Compound & System & Method & Remark & Energy relative to the same capacitor with a film that started polar [meV per formula unit] \\
\hline
shorted capacitor of tetragonal (P42/nmc) ZrO2 (100) between O-ended RuO2(100) electrodes & 8 cation planes thick, clamped to the polar phase's lattice, pseudocubic indices, fourfold axis in the plane along the polar phase's long axis, rutile RuO2 strained to fit the film, single domain & PBEsol on r2SCAN+rVV10 geometries & not checked against measurements; an electrode reconstructed; an interface reacted; an electrode reconstructed in the reference capacitor; the film didn't stay polar in the reference capacitor & -10 \\